{"formula": "monoclinic Sn2In2Au", "sg": "C2/c", "case": "+2.4% uniaxial strain along [001]", "xc": "PBE", "remark": "doubtful", "E(ε) − E(0) [meV/atom]": 1.557}
{"formula": "orthorhombic Mo2WSi6", "sg": "C222", "case": "+0.75% biaxial strain in the (010) plane", "xc": "SevenNet-0 (machine-learned potential)", "E(ε) − E(0) [meV/atom]": 1.024, "mean in-plane stress (negative in compression) [GPa]": 1.627}
{"formula": "ordered GeS0.25Se0.25Te0.5", "case": "2D slab, +3.2% biaxial strain in its plane", "xc": "rev-vdW-DF2", "E(ε) − E(0) [meV/atom]": 13.23, "mean in-plane stress (σ_xx + σ_yy)/2 (negative in compression) [N/m]": 2.736}
{"formula": "monoclinic ordered W0.5Mo0.5PAs", "sg": "Cm", "case": "+2% biaxial strain in the (100) plane, other dimensions held", "xc": "PET-OMAD-S (machine-learned potential)", "E(ε) − E(0) [meV/atom]": 13.83, "mean in-plane stress (negative in compression) [GPa]": 6.860}
{"formula": "tetragonal ordered In0.25Ga0.5Sc0.25N", "sg": "P-42m", "case": "-2% uniaxial strain along [100]", "xc": "MACE-MPA-0 (machine-learned potential)", "E(ε) − E(0) [meV/atom]": 1.409, "uniaxial stress (tension positive) [GPa]": -1.634}
{"formula": "anatase titanium(IV) oxide", "case": "+1.5% biaxial strain in the (100) plane", "xc": "PET-OMAD-S (machine-learned potential)", "E(ε) − E(0) [meV/atom]": 4.421, "mean in-plane stress (negative in compression) [GPa]": 4.043}
{"formula": "tetragonal ordered Ba0.5Ca0.5WO4", "sg": "I-4", "case": "-0.5% biaxial strain in the (001) plane", "xc": "PBEsol", "E(ε) − E(0) [meV/atom]": 0.363, "mean in-plane stress (negative in compression) [GPa]": -0.655}
{"formula": "orthorhombic Hf2BiKO6", "sg": "Amm2", "case": "+1.5% biaxial strain in the (001) plane", "xc": "PET-OMAD-S (machine-learned potential)", "E(ε) − E(0) [meV/atom]": 5.591, "mean in-plane stress (negative in compression) [GPa]": 4.219}
{"formula": "trigonal ordered Sc0.5In0.5N", "sg": "P3m1", "case": "+3.6% biaxial strain in the (0001) plane", "xc": "LDA", "remark": "doubtful: it relaxed to a cell whose proportions differ from the given one's by over 8%", "E(ε) − E(0) [meV/atom]": 7.039, "mean in-plane stress (negative in compression) [GPa]": -5.199}
{"formula": "tetragonal PbTiO3", "sg": "P4mm", "case": "+2% biaxial strain in the (110) plane, other dimensions held", "xc": "PET-OMat-S (machine-learned potential)", "remark": "doubtful: it relaxed to a cell whose proportions differ from the given one's by over 8%", "E(ε) − E(0) [meV/atom]": 5.748, "mean in-plane stress (negative in compression) [GPa]": 3.095}
{"formula": "hexagonal MoSnS4", "sg": "P-6m2", "case": "+0.75% biaxial strain in the (0001) plane", "xc": "PBE+D3(BJ)", "E(ε) − E(0) [meV/atom]": 1.478, "mean in-plane stress (negative in compression) [GPa]": 1.740}
{"formula": "triclinic Bi3SbSTe5", "sg": "P1", "case": "+0.75% shear strain between [010] and [100]", "xc": "PBE+D3(BJ)", "remark": "doubtful: it relaxed to a cell whose proportions differ from the given one's by over 8%", "E(ε) − E(0) [meV/atom]": 0.162, "shear stress component [GPa]": 0.212}
{"formula": "La3Re2O10", "sg": "C2/m", "case": "-0.75% biaxial strain in the (001) plane", "xc": "SevenNet-l3i5 (machine-learned potential)", "E(ε) − E(0) [meV/atom]": 0.709, "mean in-plane stress (negative in compression) [GPa]": -1.126}
{"formula": "Mo2S3Se", "sg": "Imm2", "case": "+1.5% biaxial strain in the (001) plane", "xc": "GFN1-xTB (tight binding)", "remark": "doubtful: it relaxed to a cell whose proportions differ from the given one's by over 8%", "E(ε) − E(0) [meV/atom]": 2.725, "mean in-plane stress (negative in compression) [GPa]": 1.504}
{"formula": "rhombohedral ordered In0.5Al0.5P0.5As0.5", "sg": "R3m", "case": "+2% biaxial strain in the (0001) plane", "xc": "PET-OMAD-S+D3(BJ) (machine-learned potential)", "E(ε) − E(0) [meV/atom]": 8.209, "mean in-plane stress (negative in compression) [GPa]": 2.678}
{"formula": "trigonal SnPdNiAu", "sg": "P3m1", "case": "-2% biaxial strain in the (11-20) plane", "xc": "PBEsol", "remark": "doubtful", "E(ε) − E(0) [meV/atom]": 4.435}
{"formula": "orthorhombic ordered Ge0.25Si0.75O2", "sg": "Cmmm", "case": "-2.25% uniaxial strain along [010]", "xc": "rigid-ion Morse (force field)", "E(ε) − E(0) [meV/atom]": 6.333, "uniaxial stress (tension positive) [GPa]": -10.76}
{"formula": "trigonal MoTiS2Se2", "sg": "P3m1", "case": "+4.5% biaxial strain in the (0001) plane, other dimensions held", "xc": "rVV10", "E(ε) − E(0) [meV/atom]": 47.71, "mean in-plane stress (negative in compression) [GPa]": 7.538}
{"formula": "MgCu2", "sg": "I4/mmm", "case": "+3% uniaxial strain along [100], other dimensions held", "xc": "PET-MAD-S 1.6 (machine-learned potential)", "E(ε) − E(0) [meV/atom]": 3.496, "uniaxial stress (tension positive) [GPa]": 2.654}
{"formula": "tetragonal ordered In0.5Al0.5P", "sg": "P-4m2", "case": "-0.5% uniaxial strain along [001]", "xc": "GFN1-xTB (tight binding)", "E(ε) − E(0) [meV/atom]": 0.091, "uniaxial stress (tension positive) [GPa]": -0.244}
{"formula": "monoclinic ordered AsSbSe0.5Te2.5", "sg": "Pm", "case": "+1% biaxial strain in the (001) plane", "xc": "PBE+D3(BJ)", "E(ε) − E(0) [meV/atom]": 1.296, "mean in-plane stress (negative in compression) [GPa]": 0.726}
{"formula": "hexagonal NbNaS2", "sg": "P6_3/mmc", "case": "-2.25% biaxial strain in the (0001) plane", "xc": "revPBE", "E(ε) − E(0) [meV/atom]": 11.22, "mean in-plane stress (negative in compression) [GPa]": -4.455}
{"formula": "rhombohedral ordered ZnS0.5Se0.5", "sg": "R3m", "case": "+1.5% uniaxial strain along [1-100]", "xc": "PBE", "E(ε) − E(0) [meV/atom]": 1.078, "uniaxial stress (tension positive) [GPa]": 1.223}
{"formula": "WTi2VO8", "sg": "C2/m", "case": "+1% biaxial strain in the (010) plane", "xc": "PET-OMat-S (machine-learned potential)", "E(ε) − E(0) [meV/atom]": 1.990, "mean in-plane stress (negative in compression) [GPa]": 2.639}